Calculated properties

compound & space group & system & theory & remark & result \\
\hline
Bi2 Sb4 Se1 Te8 & Cm & 2D sheet, 1 layer & HSE06+D3 & - & cleaving energy 0.25 J/m2 \\
KHgC2N2I & Cmcm & Al substituting for Hg, 1 in 6 & DFT-LDA & doubtful: it includes the strain energy of another functional's geometry & substitution energy -0.42 eV \\
HfTi2N & Cmmm & Si substituting for Ti, 1 in 18 & DFT (PBEsol) & - & substitution energy 1.41 eV \\
Mg2 Pt5 Sb1 & Pbam & Pb substituting for Sb, 1 in 4 & AM05 & - & DOS within ~0.4 eV of EF 0.336 states/eV per atom \\
GdGa2 & P6/mmm & (11-20) surface, 4.2 Å film & HSE12s & - & vacuum work function 3.98 eV \\
Al3 Ga2 P5(100) surface & C2 & 4.3 Å film & PBEsol+D3(BJ) & - & ionization potential (IP) 5.43 eV \\
ramsdellite-type TiO2 & - & Sb substituting for Ti, 6.25% Sb & DFT-LDA & - & total magnetic moment per cell 0.999 Bohr magnetons; largest local spin magnetic moment μ_spin 0.214 Bohr magnetons \\
Ga1 In3 S2 Se2 & Pm & neutral In antisite on the Ga site (next to 1 In and 3 S), 32-atom cell, from the pure elements & rVV10 & - & E_form 0.05 eV \\
Al2 Au1 Zr2 & C2/m & - & optB88-vdW & doubtful: it includes the strain energy of another functional's geometry & E_form -0.57 eV atom⁻¹ \\
Fe1 Rh1 Ta1 Zn1 & F-43m & - & DFT (r2SCAN) & - & DOS within ~0.2 eV of EF 0.142 states/eV per atom \\
As1 Hg1 Sb1 Sr2(100) surface & Cmc21 & 6.9 Å film & DFT (PBEsol) & - & ionization potential (IP) 3.98 eV \\
La1 O4 Sb1 & C2/c & - & hybrid DFT (HSE06) & - & median energy of optical transitions 10.79 eV \\
Cu2 Ru1 Y4 Zn1(11-20) surface & R-3m & 7.3 Å film & DFT (PBEsol) & - & DOS within ~0.2 eV of EF 0.790 states/eV per atom \\
TaNbW2Co6Ni6 & Imm2 & - & hybrid DFT (HSE06) & - & DOS within ~0.4 eV of EF 0.354 states/eV per atom \\
Se8 Ti5 & C2/m & neutral Ti vacancy (site 2 of 3), 26-atom cell & rev-vdW-DF2 & - & DOS within ~0.4 eV of EF 0.512 states/eV per atom \\
In3NP2 & Imm2 & Si substituting for P, 1 in 10 & MACE-MPA-0+D3(BJ) (machine-learned potential) & - & substitution energy 1.21 eV \\
La2Ag2O5 & C2/m & (100) surface, 18.4 Å film & AM05 & - & surface energy σ 0.59 J/m2 \\
Cd1 Mg1 P4 Si2 & I-4 & Ge substituting for Si (site 1 of 2), 1 in 8 & PBEsol+D3(BJ) & doubtful: it includes the strain energy of another functional's geometry & substitution energy 0.56 eV \\
Co3 Ti7 & P63mc & neutral interstitial H atom, 40-atom cell, Ti-rich & MACE-MPA-0 (machine-learned potential) & - & E_form -0.66 eV \\
LaScP & I4/mmm & - & hybrid DFT (HSE06) & - & DOS within ~0.2 eV of EF 0.867 states/eV per atom \\
PtGaSi & P4/nmm & (101) surface, 10.1 Å film & MVS & doubtful & DOS within ~0.2 eV of EF 0.457 states/eV per atom \\
Bi2 Ca2 Cs1 Rb1 & P4mm & neutral Ca vacancy, 24-atom cell & MS0 & doubtful: the moment doesn't fit the electron count, so bands are partly filled on this k-mesh & total magnetic moment per cell 1.606 Bohr magnetons; largest local spin magnetic moment μ_spin 0.152 Bohr magnetons \\
Cu1 Mg4 O5 & I4/mmm & - & r²SCAN+D3(BJ) & - & DOS within ~0.4 eV of EF 0.105 states/eV per atom; spin polarization near the Fermi level -86.41 %; largest local spin magnetic moment μ_spin 0.649 Bohr magnetons \\
Cs2SiH6 & Fm-3m & Al substituting for Si, 1 in 8 & WC & doubtful: it includes the strain energy of another functional's geometry & substitution energy 1.89 eV \\